Within r2SCAN+rVV10, Hf₂TiS₅Se in #8 is found to have a minimum optical phonon frequency ω_min at the Γ point (imaginary modes negative) of 51.81 cm⁻¹.

Within EAM (force field), PtCu₂Al in #216 is found to have a minimum optical phonon frequency ω_min at the Γ point (imaginary modes negative) of 140.4 cm⁻¹.

Sc6TeSe12 in R-3 was studied in SevenNet-0 (machine-learned potential), where its minimum optical phonon frequency ω_min at the Γ point (imaginary modes negative) equals 43.28 cm⁻¹.

Within PET-MAD-S 1.6 (machine-learned potential), LiSrZnF6 in P312 is found to have a minimum optical phonon frequency ω_min at the Γ point (imaginary modes negative) of 89.67 cm⁻¹.

LaPdSi in I41md was studied in r2SCAN meta-GGA, where its minimum optical phonon frequency ω_min at the Γ point (imaginary modes negative) equals 73.75 cm⁻¹.

Within MACE-MPA-0 (machine-learned potential), HfTaNbC₂ in #44 ((001) biaxial strain, ε_∥ = +2%, ε_⊥ = 0) is found to have a minimum optical phonon frequency ω_min at the Γ point (imaginary modes negative) of 99.59 cm⁻¹.

rock-salt InSe in Fm-3m (+2.25% biaxial strain in the (001) plane) was studied in HSE06 hybrid DFT, where its minimum optical phonon frequency ω_min at the Γ point (imaginary modes negative) equals 51.25 cm⁻¹.

Within DFT (PBEsol), Ga4PSb3 in P3m1 is found to have a minimum optical phonon frequency ω_min at the Γ point (imaginary modes negative) of 36.38 cm⁻¹.

CsInF2Cl2 in P4/mmm was studied in DFT (PBEsol), where its minimum optical phonon frequency ω_min at the Γ point (imaginary modes negative) equals 47.76 cm⁻¹, its ε_∞ (isotropic average) equals 2.765, its threshold energy for strong absorption (10 per micrometer) equals 4.860 eV, its reflectivity R(λ = 589 nm) equals 7.612 %, its n(589 nm) equals 1.762 and its k at 589 nm equals 0.000.

Within DFT (PBEsol), Ga₅Al₂P₃Sb₄ in #160 ((0001) biaxial strain, ε_∥ = +3%, ε_⊥ = 0) is found to have a minimum optical phonon frequency ω_min at the Γ point (imaginary modes negative) of 29.65 cm⁻¹.

Hf₃CO₂ in #71 was studied in r2SCAN meta-GGA, where its minimum optical phonon frequency ω_min at the Γ point (imaginary modes negative) equals 85.33 cm⁻¹.

Within MACE-MPA-0 (machine-learned potential), TiPd₅Si₄ in #123 is found to have a minimum optical phonon frequency ω_min at the Γ point (imaginary modes negative) of 34.44 cm⁻¹.

Tl₂HSBr in #11 was studied in DFT (PBEsol), where its minimum optical phonon frequency ω_min at the Γ point (imaginary modes negative) equals 25.46 cm⁻¹, its ε_∞ (isotropic average) equals 7.140 and its orientationally averaged refractive index in the long-wavelength limit equals 2.672.

CrB₃ in #166 was studied in DFT (PBEsol), where its minimum optical phonon frequency ω_min at the Γ point (imaginary modes negative) equals 284.7 cm⁻¹.

La₂Fe₂O₃S₂ in #139 was studied in r2SCAN meta-GGA, where its minimum optical phonon frequency ω_min at the Γ point (imaginary modes negative) equals 62.37 cm⁻¹.

SnSiO4 in C2221 was studied in SevenNet-0+D3(BJ) (machine-learned potential), where its minimum optical phonon frequency ω_min at the Γ point (imaginary modes negative) equals 61.52 cm⁻¹.

YTeBr in Pmmn (+2% biaxial strain in the (001) plane, other dimensions held) was studied in r2SCAN+D3(BJ), where its minimum optical phonon frequency ω_min at the Γ point (imaginary modes negative) equals 50.31 cm⁻¹.

Within HSE06+D3(BJ), Sr₂AsPS₆ in #146 is found to have a minimum optical phonon frequency ω_min at the Γ point (imaginary modes negative) of 56.91 cm⁻¹.

Within DFT (PBEsol), Zr₄AlC₂Sb in #187 is found to have a minimum optical phonon frequency ω_min at the Γ point (imaginary modes negative) of 72.50 cm⁻¹, a ρ_ab (phonon-limited, 300 K) of 20.73 uOhm cm, a c-axis resistivity due to electron-phonon scattering at 300 K of 102.4 uOhm cm, a dimensionless electron–phonon coupling λ_el-ph of 0.370 and a mean free path of electrons at 300 K of 7.102 nm.

Ag₂TaNb₅O₁₆ in #1 was studied in SevenNet-0 (machine-learned potential), where its minimum optical phonon frequency ω_min at the Γ point (imaginary modes negative) equals 52.08 cm⁻¹.

Within DFT (PBEsol), PtHgF₆ in #148 is found to have a minimum optical phonon frequency ω_min at the Γ point (imaginary modes negative) of 99.46 cm⁻¹, an ε_∞ (isotropic average) of 3.826, an orientationally averaged refractive index in the long-wavelength limit of 1.956 and a signed birefringence (n_ε − n_ω) of 0.090.

Within PET-OMAD-S (machine-learned potential), BeCdSn₂Sb₄ in #82 is found to have a minimum optical phonon frequency ω_min at the Γ point (imaginary modes negative) of 43.57 cm⁻¹.

Within r2SCAN meta-GGA, Co3Si in P63/mmc (+1.2% uniaxial strain along [0001]) is found to have a minimum optical phonon frequency ω_min at the Γ point (imaginary modes negative) of 55.13 cm⁻¹.

Cu2ZnBr4 in P-42m (at 3 GPa) was studied in DFT (PBEsol), where its minimum optical phonon frequency ω_min at the Γ point (imaginary modes negative) equals 35.07 cm⁻¹.

Within HISS, KBrCl2 in R-3m (on the lattice of RbBrCl2) is found to have a minimum optical phonon frequency ω_min at the Γ point (imaginary modes negative) of 14.63 cm⁻¹.

Mg₂TaPt₃ in #123 was studied in HSE06 hybrid DFT, where its minimum optical phonon frequency ω_min at the Γ point (imaginary modes negative) equals 60.59 cm⁻¹.

AgHg2ScSe4 in I-42m was studied in SOGGA, where its minimum optical phonon frequency ω_min at the Γ point (imaginary modes negative) equals 16.40 cm⁻¹.

MgLuCu2 in Fm-3m was studied in SevenNet-l3i5 (machine-learned potential), where its minimum optical phonon frequency ω_min at the Γ point (imaginary modes negative) equals 104.3 cm⁻¹.

Al₅NP₄ in #82 was studied in GFN1-xTB (tight binding), where its minimum optical phonon frequency ω_min at the Γ point (imaginary modes negative) equals 133.6 cm⁻¹.

ZnGa4P4S in R3m was studied in MACE-MPA-0 (machine-learned potential), where its minimum optical phonon frequency ω_min at the Γ point (imaginary modes negative) equals 51.38 cm⁻¹.

Mg₂La₂Ag₃AuIn₂ in #5 was studied in DFT (PBEsol), where its minimum optical phonon frequency ω_min at the Γ point (imaginary modes negative) equals 32.48 cm⁻¹.

Te2As2S in R-3m (at 1 GPa) was studied in rev-vdW-DF2, where its minimum optical phonon frequency ω_min at the Γ point (imaginary modes negative) equals 52.07 cm⁻¹.